DFT results

According to GGA-PBEsol, a sheet of Ge4H (with Cl for the outermost H) has a mean distance to the nearest neighbour of 2.339 Å, a height between the outermost atoms of 14.94 Å and a distance from a replaced site to the nearest atom of the rest of the film of 2.165 Å. According to GGA-PBEsol, the (10-10) surface of TiNbRu4Al2 (R-3m) (6.2 Å film) has a mean distance to the nearest neighbour of 2.498 Å, a distance between the film's outermost nuclei of 5.052 Å and a shortest distance between two atoms of 2.370 Å. According to LDA, CsCl-type RuAl (110) (6.3 Å film) has a mean distance to the nearest neighbour of 2.541 Å, a distance between the film's outermost nuclei of 4.166 Å and a shortest distance between two atoms of 2.527 Å. At the GGA-PBEsol level, the (010) surface of MnP-type PdGe (Pnma) (5.4 Å film) shows a mean distance to the nearest neighbour of 2.455 Å, a distance between the film's outermost nuclei of 3.398 Å and a shortest distance between two atoms of 2.451 Å. According to GGA-PBE, Zn2MgO3 (010) (#44) (14.7 Å film) has a mean distance to the nearest neighbour of 1.962 Å, a distance between the film's outermost nuclei of 12.99 Å and a shortest distance between two atoms of 1.876 Å. According to GGA-PBEsol, ordered CoSi0.25Ge0.75 (010) (#8) (9.1 Å film) has a mean distance to the nearest neighbour of 2.302 Å, a distance between the film's outermost nuclei of 7.479 Å and a shortest distance between two atoms of 2.233 Å. At the LDA level, the (100) surface of Sr2TiSnO6 (I4/m) (11.1 Å film) shows a mean distance to the nearest neighbour of 2.032 Å, a distance between the film's outermost nuclei of 10.49 Å and a shortest distance between two atoms of 1.751 Å. At the GGA-PBE level, ordered CdS0.5Se0.5 (11-20) (#166) (8.0 Å film) shows a mean distance to the nearest neighbour of 2.587 Å, a distance between the film's outermost nuclei of 6.482 Å and a shortest distance between two atoms of 2.546 Å. According to GGA-PBEsol, Ni2Fe (001) (#10) (6.0 Å film) has a mean distance to the nearest neighbour of 2.438 Å, a distance between the film's outermost nuclei of 4.034 Å and a shortest distance between two atoms of 2.420 Å. According to GGA-PBE, ZnCd2Te3 (11-20) (#156) (6.8 Å film) has a mean distance to the nearest neighbour of 2.733 Å, a distance between the film's outermost nuclei of 5.104 Å and a shortest distance between two atoms of 2.620 Å. At the GGA-PBE level, InYP2 (11-20) (#166) (6.0 Å film) shows a mean distance to the nearest neighbour of 2.754 Å, a distance between the film's outermost nuclei of 4.070 Å and a shortest distance between two atoms of 2.705 Å. At the GGA-PBEsol level, Sc2S3 (010) (#12) (10.9 Å film) shows a mean distance to the nearest neighbour of 2.476 Å, a distance between the film's outermost nuclei of 9.131 Å and a shortest distance between two atoms of 2.423 Å. According to GGA-PBEsol, the (110) surface of TiMo6 (C2/m) (8.6 Å film) has a mean distance to the nearest neighbour of 2.574 Å, a distance between the film's outermost nuclei of 7.562 Å and a shortest distance between two atoms of 2.476 Å. At the GGA-PBE level, ZB InP (110) (6.3 Å film) shows a mean distance to the nearest neighbour of 2.560 Å, a distance between the film's outermost nuclei of 4.660 Å and a shortest distance between two atoms of 2.541 Å. At the GGA-PBEsol level, CuIr (11-20) (#187) (6.6 Å film) shows a mean distance to the nearest neighbour of 2.532 Å, a distance between the film's outermost nuclei of 5.057 Å and a shortest distance between two atoms of 2.521 Å. According to GGA-PBE, ordered Mo0.5W0.5Si2 (100) (#129) (6.4 Å film) has a mean distance to the nearest neighbour of 2.548 Å, a distance between the film's outermost nuclei of 4.779 Å and a shortest distance between two atoms of 2.527 Å. At the GGA-PBE level, Al2InPAs2 (100) (#44) (4.1 Å film) shows a mean distance to the nearest neighbour of 2.406 Å, a distance between the film's outermost nuclei of 3.310 Å and a shortest distance between two atoms of 2.310 Å. According to PBE+D3(BJ), a sheet of ordered PtS0.5Te0.5 (#160) (1 layer) has a mean distance to the nearest neighbour of 2.465 Å, a height between the outermost atoms of 3.905 Å and a lattice constant a of 3.758 Å. According to GGA-PBE, AlCuTe2 (11-20) (#166) (4.0 Å film) has a mean distance to the nearest neighbour of 2.482 Å, a distance between the film's outermost nuclei of 3.384 Å and a shortest distance between two atoms of 2.425 Å. At the GGA-PBEsol level, ordered Zr0.5Ti0.5Si0.5Ge0.5 (001) (#11) (13.6 Å film) shows a mean distance to the nearest neighbour of 2.550 Å, a distance between the film's outermost nuclei of 12.18 Å and a shortest distance between two atoms of 2.475 Å. According to GGA-PBEsol, Co2SrP2 (101) (#139) (10.6 Å film) has a mean distance to the nearest neighbour of 2.331 Å, a distance between the film's outermost nuclei of 9.585 Å and a shortest distance between two atoms of 2.090 Å. At the GGA-PBEsol level, AlWAs (110) (#107) (4.6 Å film) shows a mean distance to the nearest neighbour of 2.551 Å, a distance between the film's outermost nuclei of 2.975 Å and a shortest distance between two atoms of 2.523 Å. At the GGA-PBE level, the (10-10) surface of RhCo2 (P-3m1) (6.8 Å film) shows a mean distance to the nearest neighbour of 2.438 Å, a distance between the film's outermost nuclei of 5.517 Å and a shortest distance between two atoms of 2.344 Å. According to GGA-PBEsol, the (001) surface of CrSi (P213) (4.5 Å film) (remark: doubtful) has a mean distance to the nearest neighbour of 2.241 Å, a distance between the film's outermost nuclei of 2.731 Å and a shortest distance between two atoms of 2.150 Å. At the GGA-PBEsol level, the (11-20) surface of CdHgSSe (R3m) (6.4 Å film) shows a mean distance to the nearest neighbour of 2.520 Å, a distance between the film's outermost nuclei of 4.746 Å and a shortest distance between two atoms of 2.460 Å. According to GGA-PBEsol, the (11-20) surface of MnFeNi (P3m1) (3.6 Å film) (remark: doubtful) has a mean distance to the nearest neighbour of 2.233 Å, a distance between the film's outermost nuclei of 2.307 Å and a shortest distance between two atoms of 2.119 Å. At the GGA-PBE level, the (110) surface of zinc-blende GaSb (F-43m) (4.4 Å film) shows a mean distance to the nearest neighbour of 2.647 Å, a distance between the film's outermost nuclei of 2.788 Å and a shortest distance between two atoms of 2.647 Å. According to GGA-PBEsol, Bi3Ba2 (010) (#71) (3.9 Å film) has a mean distance to the nearest neighbour of 3.278 Å, a distance between the film's outermost nuclei of 2.869 Å and a shortest distance between two atoms of 2.869 Å. According to GGA-PBEsol, ordered In0.4Ga0.4Al0.2P (11-20) (#160) (7.9 Å film) has a mean distance to the nearest neighbour of 2.372 Å, a distance between the film's outermost nuclei of 6.792 Å and a shortest distance between two atoms of 2.323 Å. At the GGA-PBE level, the (100) surface of In2TeS (Pmn21) (6.4 Å film) shows a mean distance to the nearest neighbour of 2.633 Å, a distance between the film's outermost nuclei of 5.431 Å and a shortest distance between two atoms of 2.402 Å. At the r²SCAN level, InCr2 (110) (#139) (6.4 Å film) shows a mean distance to the nearest neighbour of 2.413 Å, a distance between the film's outermost nuclei of 5.021 Å and a shortest distance between two atoms of 2.210 Å. At the GGA-PBEsol level, ordered Sn0.5Ge0.5O2 (010) (#14) (7.4 Å film) shows a mean distance to the nearest neighbour of 1.883 Å, a distance between the film's outermost nuclei of 6.630 Å and a shortest distance between two atoms of 1.778 Å.